- K2CaSn2S4 (C2/m): DFT-PBEsol smallest first-neighbour distance of sulfur 2.476 Å, longest S–neighbour distance in the first coordination sphere 2.820 Å
- YPb2BiO6 (C2/m): r2SCAN+rVV10 computed band gap 1.89 eV
- Hf2GeTiO8 (Cmm2): DFT-PBEsol formation energy from the elements -2.92 eV atom⁻¹
- LaYO4 (P1): TM volume 14.0 Å³/atom
- ordered Mg0.2Cd0.4Zn0.4Te (R3m): DFT-PBEsol formation energy from the elements -0.46 eV atom⁻¹
- Sb2SnSe5 (P1): rVV10 Debye temperature from elastic constants 109.7 K
- BaCaAg2As2 (P-3m1): DFT-PBEsol Hill shear modulus 33.43 GPa, VRH-averaged elastic modulus E 83.77 GPa, C11 131.7 GPa, C12 47.78 GPa, C13 31.07 GPa, C33 64.09 GPa
- ordered Mg0.75Hg0.25Se (P-43m): GLLB-SC computed smallest direct gap 2.641 eV
- ordered Mg0.5Zn0.5S (P3m1), at 2 GPa: MS2 computed band gap 3.01 eV
- BaMg6Al2 (P4/mmm): DFT-PBEsol B_0 39 GPa
- ZnPbAsSb (Cc), on the lattice of ZnSnAsSb: DFT-PBEsol (remark: without LO-TO splitting) top zone-centre optical mode 258 1/cm
- Ti3Mo2Pt (P4/mmm), at 4 GPa: HISS (remark: without LO-TO splitting) top zone-centre optical mode 321 1/cm
- ordered Ga0.2Al0.8As0.8Sb0.2 (Imm2): DFT-PBEsol speed of sound (longitudinal, polycrystalline) 5.305 km s⁻¹, polycrystalline shear wave velocity 2.997 km s⁻¹, Debye temperature from elastic constants 344.0 K
- ScBiS3 (R3c), -1.6% uniaxial strain along [1-100]: PET-OMAD-S (machine-learned potential) E_strained − E_unstrained 1.167 meV per atom, uniaxial stress (+ tensile, − compressive) -0.974 GPa
- InGa2Te2 (Cm): BEEF-vdW DOS within ~0.4 eV of E_F 0.370 states/eV per atom
- Ba4Y3LuO10 (Cm): DFT-r2SCAN volume 18.4 Å³/atom